First-principles data

Q: What does r²SCAN+rVV10 give for Y$_{4}$SiS$_{3}$ in #139?
A: The computed bandgap energy is 0.00 eV.

Task: estimate the HSE06 result for MgTeO$_{4}$ in #13.
Answer: computed bandgap energy 3.65 eV

Q: What does HSE06 give for Au$_{3}$AgSr$_{2}$Ba$_{8}$O$_{16}$ in #115?
A: The computed bandgap energy is 2.19 eV.

Q: What does HSE06 give for perovskite CrInO$_{3}$?
A: The computed bandgap energy is 3.09 eV.